Calculated properties

| Compound | System | Functional | Density [g/cm³] | Mean distance to the nearest neighbour [Å] | Shortest distance from N to its first shell of neighbours [Å] | Longest distance from N to its first shell of neighbours [Å] | Strain normal to the (110) plane [%] | lab value |
|---|---|---|---|---|---|---|---|---|
| osbornite (TiN) | ε_biax = -1% in the (110) plane | DFT (PBEsol) | 5.584 | 2.084 | 2.084 | 2.101 | 0.608 | unstrained TiN (Fm-3m): density 5.43 g/cm³ (theoretical (fully dense) value) |